First-principles data

At the RPBE level, a single iridium adatom at a close-packed step of Ni(100) (remark: the adatom is metastable, as it's lower once it enters or rearranges the surface) shows a nearest-neighbour distance to Ni at the foot of the step of 2.43 Å, a Bader partial charge at the base of the step of -0.38 e and an unsigned Hirshfeld atomic spin moment at the foot of the step of 1.31 Bohr magnetons.